In experiments on RbF (Fm-3m), the electronic permittivity is 1.94. When rubidium fluoride (RbF) (Pm3̄m) is calculated with r2SCAN, the high-frequency dielectric constant ε∞ (r2SCAN) is 2.25.
When sulvanite copper niobium sulfide (P4̄3m) is calculated with r2SCAN, the high-frequency dielectric constant ε∞ (r2SCAN) is 6.29.